Relaxed structures from a DFT study of N on O's site near the interface of SiO2 on the polar faces of Al0.25Ga0.75N

They can include metastable forms and reference structures, such as a clean host or a free molecule. Learned potentials proposed many of the starting structures, and made any amorphous part.

A periodic cell (Al20Ga59H6N76O72Si33, charge +5), relaxed in HSE06:
266
Lattice="11.4786 0 0 -0.4415 11.4701 0 0.8757 -0.6175 24.9292" pbc="T T T"
N 8.451 7.23 0.473
N 2.282 8.8 0.506
N 9.384 4.169 0.672
N 3.29 5.707 0.734
N 0.136 6.429 0.733
N 5.385 7.957 0.704
N 6.222 4.902 0.753
N 10.721 9.571 0.848
N 7.736 10.383 0.835
N 4.597 11.051 0.809
N 1.954 0.411 0.858
N 10.407 1.133 0.91
N 7.213 1.905 0.895
N 1.032 3.39 0.861
N 4.117 2.662 0.953
Ga 8.016 5.433 1.227
Ga 10.266 7.715 1.222
Ga 11.136 4.684 1.345
Ga 1.898 6.998 1.297
Ga 7.186 8.553 1.306
Ga 4.053 9.256 1.323
Al 1.032 10.054 1.283
Al 0.624 1.643 1.447
Ga 9.022 2.394 1.374
Ga 2.788 3.969 1.432
Al 5.005 6.186 1.387
Al 9.461 10.867 1.418
Ga 6.795 0.111 1.464
Ga 3.738 0.854 1.462
Ga 5.897 3.179 1.51
N 8.018 5.457 3.233
N 10.255 7.724 3.216
N 1.083 9.989 3.212
N 0.623 1.636 3.323
N 8.965 2.406 3.341
N 11.154 4.686 3.301
N 4.992 6.226 3.289
N 1.953 7.008 3.279
N 7.137 8.502 3.259
N 4.082 9.221 3.29
N 9.421 10.802 3.305
N 6.761 0.098 3.383
N 3.707 0.863 3.383
N 5.893 3.21 3.424
N 2.802 3.997 3.37
Ga 10.76 9.507 3.849
Ga 1.924 0.318 3.909
Ga 10.311 1.128 3.909
Ga 1.024 3.436 3.933
Ga 9.37 4.216 3.9
Al 6.302 4.985 3.918
Al 3.249 5.752 3.917
Ga 0.146 6.485 3.865
Ga 8.489 7.232 3.874
Al 5.41 7.987 3.891
Al 2.353 8.754 3.907
Ga 7.651 10.273 3.935
Ga 7.202 1.894 3.983
Ga 4.112 2.674 3.982
Ga 4.557 11.012 3.97
N 6.305 4.969 5.822
N 3.217 5.757 5.825
N 8.497 7.243 5.841
N 5.399 8.022 5.802
N 2.378 8.736 5.836
N 10.75 9.515 5.815
N 1.914 0.335 5.86
N 10.295 1.115 5.865
N 7.176 1.845 5.924
N 4.102 2.654 5.918
N 0.982 3.444 5.878
N 9.421 4.21 5.871
N 0.17 6.451 5.854
N 7.605 10.304 5.892
N 4.578 11.002 5.925
Ga 0.593 1.629 6.447
Ga 8.961 2.4 6.445
Al 11.167 4.699 6.421
Al 1.914 6.981 6.422
Ga 10.279 7.734 6.415
Ga 9.405 10.782 6.432
Al 6.747 0.085 6.487
Ga 3.686 0.842 6.482
Ga 5.883 3.191 6.502
Ga 2.769 3.965 6.451
Ga 8.054 5.463 6.488
Ga 4.994 6.244 6.504
Ga 7.154 8.505 6.494
Al 4.12 9.244 6.465
Ga 1.034 10.017 6.454
N 11.158 4.661 8.334
N 1.915 6.96 8.346
N 6.736 0.101 8.388
N 3.652 0.88 8.445
N 0.616 1.587 8.401
N 8.948 2.379 8.382
N 2.793 3.919 8.395
N 10.248 7.747 8.375
N 4.153 9.216 8.386
N 1.035 10.074 8.442
N 9.396 10.769 8.387
N 5.849 3.215 8.465
N 8.011 5.426 8.457
N 5.042 6.235 8.503
N 7.117 8.475 8.475
Ga 10.286 1.105 8.945
Al 4.097 2.672 8.931
Ga 0.106 6.463 8.897
Ga 2.372 8.75 8.938
Al 1.924 0.372 8.985
Ga 7.178 1.889 9.029
Ga 1.022 3.397 8.995
Ga 9.387 4.164 8.991
Ga 3.264 5.681 9.031
Ga 8.489 7.217 9.046
Ga 10.722 9.512 8.989
Ga 7.613 10.28 9.002
Ga 4.54 11.025 9.01
Al 6.294 4.943 9.137
Al 5.401 7.991 9.152
N 10.285 1.113 10.85
N 4.056 2.707 10.787
N 0.131 6.478 10.833
N 1.934 0.378 10.935
N 9.411 4.079 10.911
N 2.33 8.697 10.928
N 7.23 1.87 11
N 0.983 3.315 10.951
N 3.183 5.716 11.027
N 8.518 7.186 11.004
N 10.736 9.528 11.01
N 7.633 10.292 10.952
N 4.504 11.009 11.005
N 6.292 4.914 11.104
N 5.338 8.056 11.144
Al 1.853 6.944 11.202
Ga 1.06 10.048 11.328
Ga 3.736 0.954 11.4
Ga 6.72 0.092 11.528
Al 0.533 1.554 11.505
Al 8.996 2.346 11.537
Ga 11.175 4.659 11.487
Ga 9.402 10.834 11.458
Ga 5.804 3.072 11.573
Ga 2.732 3.89 11.619
Ga 10.289 7.697 11.63
Ga 7.202 8.487 11.612
Ga 8.129 5.368 11.663
Al 3.959 9.318 11.722
Ga 4.954 6.207 11.825
O 5.151 2.004 13.031
O 11.742 1.047 13.14
O 9.255 2.088 13.232
H 2.75 3.743 13.166
O 11.411 5.148 13.206
H 10.511 7.745 13.202
O 3.135 9.707 13.266
O 8.737 5.157 13.351
O 7.785 8.744 13.358
O 6.364 11.007 13.382
O 4.929 6.08 13.645
O 9.166 11.026 13.558
Si 10.334 1.118 13.907
Si 7.785 10.195 13.963
Si 10.129 5.191 14.17
Si 5.231 2.358 14.617
O 6.33 3.548 14.761
Si 3.223 9.268 14.84
O 3.292 7.674 14.877
Si 4.138 6.309 15.035
Si 5.753 11.032 15.004
O 10.107 6.54 15.103
O 3.762 2.641 15.201
O 10.268 3.982 15.218
O 3.024 5.137 15.267
O 4.616 9.974 15.323
O 5.804 1.043 15.402
O 10.626 1.416 15.455
O 7.222 10.469 15.454
O 1.202 3.133 15.768
O 7.75 5.645 15.841
Si 2.722 3.677 15.9
O 2.042 9.664 15.879
Si 11.105 2.885 16.025
Si 7.116 4.148 16.05
Si 8.964 6.685 16.232
O 5.062 6.498 16.383
O 8.712 8.302 16.404
O 8.169 3.063 16.618
O 11.02 9.654 16.555
O 5.995 4.251 17.216
Si 1.05 9.448 17.152
Si 9.582 9.388 17.237
O 3.029 3.732 17.467
O 8.762 10.803 17.453
O 10.595 2.946 17.576
Si 5.587 5.73 17.733
O 9.448 6.215 17.7
O 5.694 10.956 17.69
O 1.103 7.995 17.905
Si 9.023 3.001 17.993
O 1.382 10.597 18.267
O 6.912 6.307 18.508
N 6.684 -0.253 18.714
Si 8.569 0.042 18.73
O 8.623 1.613 18.766
Si 3.085 4.632 18.789
O 4.388 5.593 18.797
O 9.864 8.938 18.763
O 1.78 5.575 18.902
Si 8.424 5.798 18.891
O 8.57 4.18 18.997
Si 1.344 7.089 19.247
O 4.46 1.024 19.473
Si 1.564 -0.359 19.785
Si 5.355 -0.177 20.048
O 1.968 1.189 20.044
O 3.218 3.521 19.956
O 2.592 7.79 20.011
O 4.395 9.786 20.044
Si 9.855 9.835 20.115
O 8.483 10.739 20.086
O 11.043 10.917 20.153
Si 3.357 1.974 20.294
O 8.909 6.475 20.261
O 11.552 6.963 20.265
Si 3.117 9.063 20.806
O 2 10.235 20.834
Si 10.148 7.146 21.044
O 9.911 8.742 21.264
O 5.972 0.247 21.471
O 3.977 1.965 21.806
O 3.542 8.662 22.305
Si 5.213 1.261 22.528
O 10.035 6.545 22.572
O 5.358 4.227 23.211
O 11.423 4.323 23.243
O 5.941 8.739 23.236
O 1.534 7.248 23.284
O 6.336 1.933 23.42
O 10.299 1.918 23.38
O 8.745 4.038 23.354
O 2.749 4.645 23.386
O 7.34 6.338 23.395
O 4.433 0.078 23.505
O 1.729 0.812 23.492
O 7.969 -0.527 23.563
O 4.616 6.627 23.562
Si 2.673 8.289 23.638
O 8.601 8.431 23.557
O 10.187 10.465 23.564
Ga 7.003 3.769 23.744
Ga 1.186 5.519 23.699
Si 8.893 6.857 23.671
Si 10.197 3.462 23.773
O 1.927 9.755 23.79
Ga 11.401 0.602 23.851
Si 4.192 5.072 23.86
Si 6.075 7.294 23.858
Ga 5.823 10.395 23.859
Si 2.83 -0.196 24.034
Si 8.732 9.964 23.984
H 8.039 1.223 24.803
H 1.95 2.774 24.766
H 11.558 9.036 24.757
H 5.132 2.062 24.872

A periodic cell (Al20Ga59H6N75O73Si33), relaxed in r2SCAN:
266
Lattice="11.4786 0 0 -0.4415 11.4701 0 0.8757 -0.6175 24.9292" pbc="T T T"
N 8.412 7.235 0.456
N 2.193 8.873 0.46
N 5.344 7.991 0.642
N 4.536 11.102 0.563
N 9.319 4.199 0.66
N 6.162 4.943 0.726
N 3.221 5.762 0.701
N 0.075 6.472 0.694
N 7.141 1.947 0.841
N 0.961 3.429 0.843
N 10.656 9.598 0.838
N 7.686 10.39 0.778
N 1.777 0.433 0.909
N 10.297 1.172 0.904
N 4.049 2.74 0.967
Ga 7.958 5.46 1.228
Ga 10.21 7.744 1.217
Ga 4.008 9.332 1.203
Ga 6.708 0.13 1.335
Ga 3.656 0.887 1.311
Ga 11.073 4.731 1.329
Ga 1.833 7.057 1.264
Ga 7.143 8.572 1.268
Al 0.949 10.089 1.315
Ga 8.935 2.432 1.379
Ga 2.707 4.027 1.427
Al 4.944 6.23 1.353
Al 9.391 10.896 1.403
Al 0.506 1.698 1.466
Ga 5.838 3.219 1.492
N 7.971 5.491 3.214
N 1.912 7.05 3.243
N 10.214 7.757 3.197
N 7.095 8.528 3.219
N 4.041 9.265 3.199
N 1.034 10.015 3.21
N 6.705 0.13 3.276
N 3.662 0.892 3.277
N 0.563 1.687 3.32
N 8.909 2.446 3.321
N 11.108 4.727 3.27
N 4.945 6.264 3.254
N 9.374 10.832 3.279
N 5.849 3.251 3.396
N 2.747 4.044 3.354
Al 5.365 8.03 3.849
Ga 1.885 0.364 3.875
Ga 10.257 1.163 3.906
Ga 7.148 1.915 3.949
Ga 4.062 2.697 3.934
Ga 0.972 3.479 3.941
Ga 9.33 4.25 3.904
Al 6.259 5.021 3.904
Al 3.206 5.792 3.905
Ga 0.107 6.519 3.864
Ga 8.452 7.263 3.865
Al 2.322 8.794 3.879
Ga 10.712 9.538 3.852
Ga 7.594 10.313 3.891
Ga 4.509 11.056 3.908
N 1.897 0.37 5.817
N 10.274 1.153 5.832
N 9.402 4.253 5.847
N 6.278 5.011 5.796
N 3.192 5.799 5.806
N 0.156 6.489 5.834
N 8.477 7.278 5.814
N 5.367 8.062 5.761
N 2.365 8.774 5.802
N 10.736 9.548 5.796
N 7.573 10.343 5.841
N 7.144 1.875 5.877
N 4.073 2.689 5.867
N 0.959 3.486 5.866
N 4.553 11.037 5.867
Ga 0.574 1.661 6.444
Ga 8.936 2.436 6.43
Al 11.146 4.737 6.437
Al 1.895 7.027 6.431
Ga 10.261 7.769 6.425
Ga 9.385 10.82 6.404
Al 6.72 0.124 6.461
Ga 3.665 0.881 6.463
Ga 5.856 3.225 6.479
Ga 2.748 4.001 6.453
Ga 8.035 5.495 6.495
Ga 4.971 6.282 6.505
Ga 7.133 8.536 6.471
Al 4.098 9.286 6.453
Ga 1.024 10.058 6.455
N 6.729 0.14 8.347
N 8.951 2.416 8.341
N 11.166 4.711 8.315
N 1.921 7.016 8.341
N 9.407 10.807 8.326
N 3.66 0.925 8.409
N 0.63 1.617 8.378
N 5.844 3.256 8.431
N 2.802 3.96 8.386
N 8.007 5.46 8.44
N 10.251 7.783 8.361
N 7.111 8.498 8.427
N 4.151 9.255 8.371
N 1.054 10.116 8.441
N 5.038 6.269 8.498
Ga 10.288 1.136 8.93
Ga 0.109 6.504 8.938
Ga 7.629 10.309 8.945
Al 1.949 0.423 9
Ga 7.188 1.936 9.006
Al 4.102 2.708 8.95
Ga 1.019 3.433 9.004
Ga 9.4 4.193 8.99
Ga 2.383 8.791 8.992
Ga 10.716 9.553 8.996
Ga 4.537 11.07 9.027
Al 6.303 4.972 9.139
Ga 3.253 5.723 9.062
Ga 8.497 7.248 9.068
Al 5.407 8.03 9.151
N 10.308 1.146 10.823
N 4.089 2.745 10.79
N 0.158 6.533 10.85
N 7.682 10.302 10.841
N 1.994 0.435 10.943
N 1.007 3.35 10.936
N 9.444 4.115 10.892
N 7.259 1.932 10.954
N 8.546 7.224 10.997
N 2.368 8.762 11.028
N 10.751 9.58 10.969
N 4.532 11.038 10.987
N 6.322 4.938 11.106
N 3.193 5.763 11.051
N 5.362 8.079 11.118
Al 1.862 6.993 11.285
Ga 1.052 10.115 11.312
Ga 6.79 0.121 11.472
Ga 3.832 1.011 11.535
Al 0.557 1.594 11.493
Al 9.029 2.384 11.527
Ga 11.204 4.7 11.476
Ga 9.406 10.864 11.47
Ga 5.825 3.083 11.598
Ga 7.234 8.533 11.594
Ga 2.747 3.912 11.667
Ga 8.18 5.406 11.665
Ga 10.308 7.755 11.723
Ga 4.989 6.233 11.827
Al 4.057 9.367 11.813
O 5.098 1.881 13.02
O 11.781 1.026 13.107
O 6.972 -0.187 13.214
O 9.324 2.114 13.211
H 2.807 3.744 13.181
O 11.5 5.13 13.207
H 10.552 7.886 13.228
O 8.813 5.191 13.341
O 7.676 8.845 13.331
O 3.526 9.67 13.47
O 9.192 11.02 13.499
O 5.005 6.052 13.646
Si 10.357 1.073 13.871
Si 7.638 10.347 13.883
Si 10.205 5.15 14.164
Si 5.305 2.104 14.655
O 6.417 3.321 14.718
O 3.437 7.616 15.036
O 10.331 3.881 15.147
Si 4.257 6.231 15.074
Si 3.469 9.228 15.054
O 3.834 2.507 15.203
O 10.207 6.43 15.168
O 3.146 5.048 15.276
O 10.687 1.334 15.419
O 7.307 10.449 15.425
O 5.819 0.867 15.538
O 1.272 3.065 15.698
O 4.746 9.831 15.849
Si 2.806 3.571 15.858
O 7.842 5.439 15.851
O 2.114 9.609 15.893
Si 11.17 2.803 15.981
Si 7.214 3.926 16.015
Si 5.925 10.92 16.14
Si 9.036 6.514 16.268
O 5.22 6.338 16.404
O 8.716 8.097 16.464
O 11.051 9.472 16.47
O 8.271 2.854 16.574
Si 1.064 9.385 17.12
O 6.072 4.038 17.174
Si 9.599 9.26 17.218
O 3.066 3.619 17.439
O 10.696 2.859 17.534
O 8.806 10.605 17.504
Si 5.719 5.518 17.73
O 9.563 5.984 17.708
O 6.333 11.007 17.681
O 1.239 7.963 17.942
Si 9.115 2.707 17.97
O 1.317 10.586 18.213
O 7.038 6.048 18.544
O 8.806 1.314 18.643
Si 8.142 -0.196 18.685
O 10.079 8.714 18.69
Si 3.149 4.52 18.756
O 4.506 5.405 18.791
O 1.899 5.535 18.867
Si 8.561 5.53 18.894
O 8.67 3.916 18.985
Si 1.469 7.041 19.266
O 4.449 0.873 19.708
Si 1.51 -0.433 19.754
O 6.981 0.228 19.909
O 3.188 3.412 19.924
O 8.4 10.338 19.914
Si 9.838 9.678 19.979
O 1.912 1.115 20.075
O 2.726 7.705 20.069
O 4.519 9.736 20.106
Si 5.537 -0.216 20.247
O 11.006 10.802 20.151
Si 3.324 1.873 20.333
O 9.064 6.217 20.267
O 11.691 6.846 20.308
O 2.003 10.144 20.748
Si 3.202 9.058 20.788
Si 10.24 7.037 21.011
O 9.956 8.611 21.193
O 3.881 2.048 21.866
O 5.541 -0.07 21.988
O 3.522 8.733 22.358
O 10.098 6.488 22.586
Si 5 1.321 22.724
O 6.043 8.71 23.096
O 5.271 4.213 23.215
O 8.696 4.113 23.343
O 11.42 4.266 23.258
O 2.678 4.758 23.328
O 1.424 7.342 23.264
O 10.108 1.935 23.375
O 6.293 1.962 23.419
O 7.343 6.319 23.356
O 8.058 -0.514 23.47
O 1.51 0.931 23.515
O 4.63 6.642 23.507
O 8.649 8.395 23.507
Ga 5.882 10.43 23.517
Si 8.908 6.817 23.632
Si 2.543 8.414 23.61
O 10.226 10.421 23.557
Ga 6.945 3.792 23.723
Ga 1.092 5.591 23.662
O 1.807 9.881 23.715
O 4.1 0.502 23.846
Ga 11.223 0.636 23.847
Si 10.127 3.485 23.77
Si 4.131 5.124 23.826
Si 6.085 7.3 23.789
Si 8.753 9.929 23.924
Si 2.599 -0.067 24.095
H 7.987 1.304 24.745
H 1.864 2.799 24.747
H 11.495 9.067 24.745
H 5.053 2.192 24.891
